Simulation summary

When Rb3TlPu3Se8 (#166) is calculated with r²SCAN+rVV10, the mean Rb Bader volume is 29.3 Å^3, the mean Tl Bader volume is 22.8 Å^3, the mean Pu Bader volume is 21.0 Å^3 and the mean Se Bader volume is 37.9 Å^3.